ordered TlTe0.5S1.5 (Pnma), Zn substituting for Tl, 1-in-8 replacement / PBEsol / lattice parameter a: 7.822 angstrom / unit cell dimension b: 13.34 angstrom / lattice constant c: 6.044 angstrom / mean dopant-site bond length (CN = 6): 2.768 angstrom / volumetric strain based on volume per atom: 1.105 %